Simulation summary

a-InGaZnO4 at a low density of 5.24 g/cm³, O atom (bonded to 2 Ga and 1 Zn; 2.28 Å from the defect) at interstitial H (charge -1; as a hydroxyl; nearest metals Zn at 2.4 Å, Ga at 2.6 Å, In at 2.6 Å, In at 2.7 Å and Ga at 2.9 Å) by r2SCAN (remark: such values missed their lab check; a learned potential made the glass; metals trap two of the electrons, and in HSE06 such forms are almost never as stable as charge +1) → ¹⁷O NMR quadrupolar coupling parameter C_Q 4.84 MHz, quadrupolar asymmetry parameter η_Q 0.76